Within DFT-PBEsol, Hg on the In site (HgIn) in InNb3 (Pm-3n) (1 in 8) is found to have an energy of substitution of 0.29 eV.
Within vdW-DF3-opt2, the (110) surface of HfNiGe (F-43m) (12.3 Å film) (remark: doubtful: the gap is so narrow that the bands may be crossed or inverted) is found to have a calculated VBM–CBM gap of 0.02 eV.
PtIrZr2Si2 (Pmn21) was studied in MACE-MPA-0 (machine-learned potential), where its lowest zone-center optical phonon frequency (negative if imaginary) equals 85.40 1/cm.
Within r²SCAN+SOC, As on the Sb site (AsSb) in Ti2SbS (R3m) (1 in 16) is found to have a D(E) averaged from about 0.4 eV below to about 0.4 eV above E_F of 0.678 states/eV per atom.
Au6Zr2Sc(100) surface (C2/m) (4.3 Å film) was studied in r²SCAN+SOC (remark: doubtful: it includes the strain energy of another functional's geometry), where its surface formation energy equals 1.76 J/m^2.
A neutral vacant Ba site (VBa) (site 4 of 4) in AlAu3Ba4 (Pmm2) (32-atom cell) was studied in optPBE-vdW, where its D(E) averaged from about 0.4 eV below to about 0.4 eV above E_F equals 0.764 states/eV per atom.
Within DFT-HSE06, W on the Ti site (WTi) (site 1 of 3) in Ni3Ti4 (R-3) (1 in 16) is found to have an energy of substitution of -0.52 eV.
A neutral vacant Ag site (VAg) (site 3 of 3) in Al3ZnAg4Ca2 (P-4m2) (30-atom cell) was studied in r²SCAN+rVV10, where its D(E) averaged from about 0.4 eV below to about 0.4 eV above E_F equals 0.455 states/eV per atom.
A (10-10) thin film of Ga5Ba (about 8 Å thick) was studied in DFT-HSE06 (remark: doubtful), where its D(E) averaged from about 0.2 eV below to about 0.2 eV above E_F equals 0.219 states/eV per atom.
Within DFT-PBEsol, Pb on the Au site (PbAu) in AuAcAsH (P3m1) (1 in 8) (remark: doubtful) is found to have an energy of substitution of 2.45 eV.
Al2Ba3GeSi (C2/c) was studied in DFT-r2SCAN, where its unit cell dimension a equals 6.725 angstrom, its b lattice parameter equals 19.99 angstrom, its cell parameter along the c axis equals 6.725 angstrom, its ρ_calc equals 4.227 g cm⁻³, its mean nearest-neighbour (NN) spacing equals 2.973 angstrom and its conventional unit-cell parameter β equals 99.99 degrees.
SnCdCuAgSe4 (I-4) was studied in vdW-DF3-opt2, where its calculated ε(lowest unoccupied) − ε(highest occupied) equals 0.000 eV.
Within DFT-PBEsol, CaMn2Sb2 (P-3m1) (remark: not the ground state) is found to have a magnetic moment per atom of 1.20 Bohr magnetons per atom.
Fe on the Cu site (FeCu) in NiAs-type CuSn (P63/mmc) (1 in 16) was studied in DFT-PBEsol, where its energy of substitution equals 0.50 eV.
Within PET-OMat-S (machine-learned potential), a neutral native P interstitial (P_i) in NaCl-type ytterbium(III) phosphide (32-atom cell, Yb-rich) is found to have a formation energy of 5.97 eV.
Within DFT-r2SCAN, IrSc2Mg (P4/mmm) is found to have a D(E) averaged from about 0.2 eV below to about 0.2 eV above E_F of 0.543 states/eV per atom.
ZnMgSr2(11-20) surface (R3m) (7.1 Å film) was studied in r²SCAN+SOC, where its D(E) averaged from about 0.2 eV below to about 0.2 eV above E_F equals 0.893 states/eV per atom.
Within DFT-PBEsol, In on the Sc site (InSc) (next to 3 As and 2 S) in Sc8As4S3 (C2/m) (12.5% In) is found to have a D(E) averaged from about 0.4 eV below to about 0.4 eV above E_F of 0.375 states/eV per atom.
Within DFT-HSE06, Rb2HOCl(010) surface (P21/m) (8.8 Å film) is found to have an extent of the slab's atomic coordinates along the surface normal of 8.702 angstrom and a minimum atomic pair distance r_min of 0.963 angstrom.
Within DFT-PBEsol, a neutral vacant Ba site (VBa) in BiSn4Au3Ba2 (P-4m2) (30-atom cell, from the pure elements) is found to have a formation energy of 2.05 eV.
Within DFT (LDA), AlCu2PtSc4(11-20) surface (R-3m) (11.5 Å film) (remark: doubtful: it includes the strain energy of another functional's geometry) is found to have a surface formation energy of 1.67 J/m^2.
Within DFT-r2SCAN, P on the C site (P_C) in GaAgV4C2 (P-6m2) (1 in 8) is found to have a unit cell dimension a of 2.965 angstrom, a cell parameter along the c axis of 13.17 angstrom, an average distance from the dopant site to its 6 nearest neighbors of 2.191 angstrom and a relative variation of the volume per atom of 3.332 %.
Within DD-RSH-CAM, a neutral vacant Pb site (VPb) (site 6 of 7) in Pb7S3SeTe3 (Cm) (42-atom cell) is found to have a calculated max. energy gap near E_F of 0.865 eV and a calculated ε(lowest unoccupied) − ε(highest occupied) of 0.000 eV.
InNiMg(010) surface (Pnma) (10.7 Å film) was studied in DFT-r2SCAN, where its mean nearest-neighbour (NN) spacing equals 2.559 angstrom, its extent of the slab's atomic coordinates along the surface normal equals 8.793 angstrom and its minimum atomic pair distance r_min equals 2.519 angstrom.